At the r²SCAN level, Sr2La2Mg2TaSbO12 (space group P21) shows a high-frequency dielectric constant ε∞ (r2SCAN) of 3.97.

According to r²SCAN, rhombohedral La4Os12Ir3As49 (space group R-3) has a V/N of 19 Å³/atom.